Computed values

monoclinic ZrO2 (P21/c), Si on Zr's site next to a vacancy of O, charge +1, spin 1/2, on the O site with 3 Zr at a mean 2.09 Å, about C1 symmetry, nucleus: Zr with 6 O at 2.04 to 2.35 Å, 3.82 Å from the atom with the most spin by PBEsol on HSE06 geometries (remark: not checked against measurements; this charge is never the stable one) => quadrupolar coupling constant of ⁹¹Zr -58.5 MHz
HfZrO4 (Pc), F on O's site next to W on Hf's site, polar orthorhombic phase, Hf and Zr in alternate (001) planes, charge 0, spin 3/2, on the O site with 2 Hf and 1 Zr at a mean 2.11 Å, about C1 symmetry, nucleus: Zr with 7 O at 2.04 to 2.29 Å, 3.42 Å from the atom with the most spin by DD-PBE0 on HSE06 geometries (remark: not checked against measurements) => quadrupolar coupling constant of ⁹¹Zr 18.1 MHz